DFT results

| compound | method | minimum V-V distance [Å] |
|---|---|---|
| Σ5 (310)[001] symmetric tilt grain boundary in bcc V | r2SCAN meta-GGA | 2.32 |